Calculated properties

crystal	space group	case	method	remark	calculated bandgap energy [eV]
Ga6Al2TeSe7	P3m1, No. 156	-	HSE06@PBE	-	1.2
HfSi2N4	I-42d, No. 122	-	GFN1-xTB (tight binding)	doubtful: it relaxed to a cell whose proportions differ from the given one's by over 8%	1.6
SnGeRhVTe6	-	nanosheet, isotropic in-plane strain of +2.4%	PBEsol+U	-	0.7
TiSiC2	P63mc	-	mBJ	-	1.7
SnSiO4	Pmma, No. 51	at the lattice parameters of GeSiO4	PBE	-	3.7
WMoTe4	-	sheet, +2.4% biaxial strain in its plane	HSE06@PBE	-	1.3
tetragonal ZrOS	P4/nmm	-3.6% biaxial strain in the (110) plane, other dimensions held	HSE06	-	1.4
HfTiVN3	P3m1, No. 156	-	LDA	-	0.0